Within GGA-PBEsol, the band of the C-C stretch of CH3 bonded to C (mixed with the N-C stretch of CH2 bonded to C and N; rock of CH3 bonded to C; the lower in wavenumber of 2 such; one mode per cell) at the reacting site before the step O-Hf(NEtMe)(OH)2* + H2O → O-Hf(OH)3* + HNEtMe (earlier: Hf(NEtMe)4 binds at O-H and loses NEtMe as HNEtMe, then H2O replaces the grafted group's NEtMe with OH, releasing HNEtMe (twice)) on Q³ α-cristobalite SiO₂(101) surface (4.9 SiOH nm⁻²) (computational cell 1.6 nm² in area) is found to have an average length of the bonds undergoing the stretching vibration of 1.524 Å. Within GGA-PBEsol, the band of the antisymmetric Al-O stretch of O bonded to three Al and Mo (mixed with the Al-F stretch of F bonded to Al and Mo; the lower in wavenumber of 2 such; one mode per cell) at the reacting site after the step MoF6 → MoF5* + F* on pristine α-Al₂O₃(0001) (computational cell 1.4 nm² in area) (remark: the product may have lower forms) is found to have an average length of the bonds undergoing the stretching vibration of 1.856 Å. Within rev-vdW-DF2, the band of the C-N stretch of N bonded to C and Mo (mixed with the rock of CH3 bonded to C; skeletal bend at C bonded to three C and N; the lower in wavenumber of 2 such; one mode per cell) at the reacting site after the step N-H* + Mo(NtBu)2(NMe2)2 → N-Mo(NtBu)2(NMe2)* + HNMe2 on β-phase Si₃N₄ (0001) surface with areal densities of 6.0 NH₂/nm² and 6.0 NH/nm² (computational cell 1.5 nm² in area) (remark: the product may have lower forms) is found to have an average length of the bonds undergoing the stretching vibration of 1.457 Å. The band of the Hf-N stretch of N bonded to two C and Hf (mixed with the rock of CH3 bonded to C; rock of CH3 bonded to N; the higher in wavenumber of 2 such; 2 modes per cell) at the reacting site after the step N-H* + Hf(NEtMe)4 → N-Hf(NEtMe)3* + HNEtMe on silicon (100)-(2×1) surface with one NH₂ group and one hydrogen atom per dimer and the groups lined up on one side of the row (computational cell 1.2 nm² in area) was studied in r2SCAN+rVV10 (remark: the product may have lower forms), where its average length of the bonds undergoing the stretching vibration equals 2.065 Å, its Cartesian interatomic force constant along the bond equals 14.8 eV/Å² and its contribution of the assigned motion to the band equals 28 %. Within r2SCAN+rVV10, the band of the C-H stretch of CH bonded to two C and two Mo (mixed with the antisymmetric C-H stretch of CH3 bonded to C; one mode per cell) at the reacting site after the step Pt(MeCp)Me3 → Pt(MeCp)Me2* + Me* on clean Mo(110) surface (computational cell 1.1 nm² in area) (remark: other bonds also changed, which the equation doesn't show; the product may have lower forms) is found to have an average length of the bonds undergoing the stretching vibration of 1.091 Å, a Cartesian interatomic force constant along the bond of 30.8 eV/Å² and a contribution of the assigned motion to the band of 71 %.